At the DFT-HSE06 level, TiWO3(1 0 0) surface in C2/m, no. 12 (film 10.4 angstroms in thickness) shows a work function of 3.76 eV.
According to r²SCAN+SOC, LaYAgCu(1 1 0) surface in F-43m, no. 216 (film 10.2 angstroms in thickness) has a surface energy of 0.91 J/m2.